Calculated properties

formula, symmetry, case, functional, remark, result
intermetallic TiCo2Al, #44, -, PBEsol, -, unit-cell parameter a 3.105 Å; lattice constant b 3.780 Å; lattice constant c 8.230 Å; crystallographic density Dx 6.625 g/cm3; average nearest-neighbor distance 2.446 Å; shortest interatomic distance d_min 2.446 Å
InAl2B2As5, R3m, "(11-20) surface, 3.8 Å film", r²SCAN+D3(BJ), -, EA 3.94 eV
hafnium germanide Hf2Ge, #140, "(101) face, 8.2 Å thick", MS-B86bl, -, electronic density of states near the Fermi level (within about 0.2 eV) 0.698 states/eV per atom
intermetallic Ti4TaAl5, #10, "(110) face, 5.2 Å thick", optB88-vdW, -, calculated electronic band gap 0.00 eV
yttrium scandium aluminum nitride Y6ScAlN8, #10, "V_{N}^0 defect (site 1 of 4), 32-atom supercell, elemental reference states", PBEsol, -, formation energy E_f 2.77 eV
Cl2IK, #166, "Br_{I} defect, 1 out of 7", SevenNet-0 (machine-learned potential), -, substitution energy E_sub 0.17 eV
WCr, -, "(001) film, about 12 Å thick, with V for the outermost W", PBEsol, doubtful, vacuum work function 3.68 eV
tantalum palladium antimonide TaPd9Sb2, #123, -, r2SCAN, -, unit-cell parameter a 3.972 Å; lattice constant c 12.16 Å
scandium indium selenide Sc2InSe, #194, "(11-20) face, 7.3 Å thick", r2SCAN, -, electronic density of states near the Fermi level (within about 0.2 eV) 0.763 states/eV per atom
intermetallic CaPdSn, #157, "Cu_{Pd} defect (next to 6 Ca and 3 Sn), 1 out of 9", r²SCAN+rVV10, -, electronic density of states near the Fermi level (within about 0.4 eV) 0.460 states/eV per atom
CrIn2S2Se2, #74, -, BEEF-vdW, -, electronic density of states near the Fermi level (within about 0.4 eV) 0.339 states/eV per atom; degree of spin polarisation around EF -5.78 %; highest spin moment of any atom 3.024 Bohr magnetons
intermetallic Mo3Al8, #12, "(100) face, 4.5 Å thick", r2SCAN, -, electronic density of states near the Fermi level (within about 0.2 eV) 0.548 states/eV per atom